Task: estimate the WC result for B₄P₂NSb (P-4m2).
Answer: density of states N(E) averaged over approximately E_F ± 0.2 eV 0.071 states/eV per atom

Q: What does SG4 give for Li₂Pb (Cmcm)?
A: The mean atomic volume is 19.9 Å³/atom.

Q: What does rev-vdW-DF2 give for tungstenite (tungsten(IV) sulfide) (P6₃/mmc) (-4.5% uniaxial strain along [1-100], other dimensions held)?
A: The theoretical bandgap is 0.98 eV.
When unstrained WS2 (P63/mmc) is measured, the band gap is 1.35 eV (indirect, bulk).

Task: estimate the PBEsol result for FrPtH (Cmcm).
Answer: G_VRH 8.44 GPa, isotropic Young's modulus in the Voigt–Reuss–Hill (VRH) scheme 22.86 GPa, VRH Poisson's ratio 0.355, speed of sound (longitudinal, polycrystalline) 2.046 km/s and shear sound speed (polycrystalline) 0.971 km/s